Computed values

Calculations on Zn substituting for In in InGaS2 [P63mc] (1 in 8) with PET-OMat-S+D3(BJ) (machine-learned potential) yield a substitutional energy of 0.39 eV.
Calculations on a neutral molybdenum antisite on the niobium site in MoNbSe$_{2}$S$_{2}$ [P3m1] (calculated in a cell of 24 atoms) with PBE (remark: doubtful) yield a near-Fermi-level density of states (DOS, window half-width ≈ 0.4 eV) of 0.319 states/eV per atom.
Calculations on CoPd [C2/m] with PBE yield a cell volume per atom of 13.3 Å^3/atom.
With PBEsol, we obtain for the (11-20) surface of NbTaN [P3m1] (6.2 Å slab) a mean nearest-neighbor separation of 2.073 Å, a film thickness (nucleus to nucleus) of 4.614 Å and a smallest interatomic separation of 2.014 Å.
Calculations on the (11-20) surface of MgGeN2 [P3m1] (4.9 Å film) with PBE yield a mean nearest-neighbor separation of 1.871 Å, a film thickness (nucleus to nucleus) of 3.545 Å and a smallest interatomic separation of 1.761 Å.
With PBE, we obtain for the (110) surface of fcc indium metal (8.5 Å slab) an E$_{surf}$ of 0.35 J/m2. In experiments on In (phase not stated), the mean surface energy is 0.674 J/m² (high temperature, printed temperature unit doubtful).
Calculations on W$_{2}$Nb$_{2}$Se$_{7}$Te [Cm] with LDA (remark: doubtful) yield a near-Fermi-level density of states (DOS, window half-width ≈ 0.4 eV) of 0.470 states/eV per atom.
With PET-MAD-S 1.6+D3(BJ) (machine-learned potential), we obtain for TiCs$_{2}$BrCl$_{5}$ [I4mm] a cell volume per atom of 29.9 Å^3/atom.
Calculations on the (010) surface of TiGeO$_{4}$ [Cmmm] (6.4 Å slab) with PBE+U yield a calculated minimum vertical band gap of 2.209 eV.
Calculations on vanadium incorporated on the aluminum sublattice in alpha-aluminum(III) oxide (1/16 substitution) with PBE+U yield a net magnetic moment of the simulation cell (spin only) of 2 μB and a max. atomic spin moment m$_{s}$ of 1.839 μB.
With r2SCAN, we obtain for the (11-20) surface of Ge$_{2}$Si$_{3}$C$_{3}$Sn$_{2}$ [R3m] (7.3 Å slab) a conduction band minimum below the vacuum level of 4.34 eV.
Calculations on the (100) surface of NiCo$_{4}$Rh$_{2}$ [Imm2] (3.9 Å slab) with PBE yield a mean nearest-neighbor separation of 2.394 Å, a film thickness (nucleus to nucleus) of 2.602 Å and a smallest interatomic separation of 2.238 Å.
Calculations on MgHg2S2Se [P3m1] with PBEsol yield a unit cell dimension a of 4.174 Å, a lattice parameter c of 10.18 Å, a mass density of 6.145 g/cm3, a mean nearest-neighbor separation of 2.530 Å and a smallest interatomic separation of 2.491 Å.
Calculations on the (001) surface of TiW [P21/m] (5.1 Å film) with PBEsol yield a vacuum work function of 3.50 eV.
Calculations on the (010) surface of orthorhombic dicadmium stannate (14.9 Å slab) with PBE yield an E$_{vac}$ − E$_{VBM}$ of 5.84 eV.
Calculations on Al$_{2}$SrSi$_{2}$ [P-3m1] with WC yield a near-Fermi-level density of states (DOS, window half-width ≈ 0.2 eV) of 0.143 states/eV per atom.